Q: What does RPBE on r²SCAN geometries give for dissolved Os in NbN (P-6m2) (rich limits set by the pure elements or spontaneous vacancies, ignoring other compounds) (remark: the same calculation in r2SCAN missed its lab check; may not be converged with the cell's size; this route is in doubt)?
A: The equilibrium Ea for N-vacancy-assisted diffusion from the ground-state site, Nb-rich is 6.65 eV and the equilibrium activation energy for diffusion by the N vacancy mechanism, relative to its most stable site (N-rich limit) is 12.37 eV.